With HSE06, we obtain for the monoclinic SnRhY$_{2}$(100) surface (space group P2$_{1}$/m) (5.8 Å slab) (remark: doubtful: it includes the strain energy of another functional's geometry) a surface energy γ of 1.1 J m⁻². With PET-OMAD-S (machine-learned potential), we obtain for the tetragonal ScYAs(101) surface (space group P4/nmm) (7.2 Å slab) a surface energy γ of 1.3 J m⁻². Calculations on the (10-10) surface of In5AlAs6 (space group P31m) (12.7 Å film) with r2SCAN+D3(BJ) yield a surface energy γ of 0.7 J m⁻². Calculations on the rhombohedral Cd$_{2}$Mg$_{2}$Se$_{3}$Te(11-20) surface (space group R3m) (10.8 Å slab) with MACE-MPA-0+D3(BJ) (machine-learned potential) yield a surface energy γ of 0.5 J m⁻².